First-principles data

Q: What does r2SCAN give for Ba3Ge4Se [Pnma, no. 62] (temperature: 300, phases: crystal)?
A: The volume of the crystal at 300 K, by ab initio dynamics is 32.78 Å³ per atom.

Task: estimate the rev-vdW-DF2 result for FeSbS [P21/c, no. 14].
Answer: net moment 0.00 μB per atom

Task: estimate the r2SCAN result for Co4ZnB4 [Immm, no. 71].
Answer: net moment 0.00 μB per atom

Task: estimate the r2SCAN result for ScNiP [Pnma, no. 62].
Answer: shear modulus 97 GPa and Young's modulus 242 GPa

Q: What does r2SCAN give for the (0001) surface of NiPt2 [P-3m1] (slab: large)?
A: The adsorption energy of F by r2SCAN is 0.85 eV.

Task: estimate the r2SCAN result for Ta18N29 [Amm2].
Answer: net moment 0.00 μB per atom

Q: What does r2SCAN give for Mg2BeAsCl3 [P-3m1, no. 164]?
A: The volume is 20.8 Å³ per atom.

Task: estimate the r²SCAN+D4 result for UO2(SeO4) [P-1, no. 2].
Answer: calculated least direct gap 2.53 eV

Q: What does r2SCAN give for La2ThScNi4 [Pm]?
A: The net moment is 0.00 μB per atom.

Q: What does r2SCAN give for Ni10Pd6B [Im-3m, no. 229]?
A: The shear modulus is 53 GPa and the Young's modulus is 145 GPa.

Task: estimate the HSE06 result for TlBaF5 [R-3, no. 148].
Answer: calculated band gap 4.30 eV

Task: estimate the r2SCAN result for CaIr2O6 [P-31m, no. 162] (remark: the magnetic order is undecided).
Answer: largest atomic moment 0.73 μB and magnetisation 0.00 T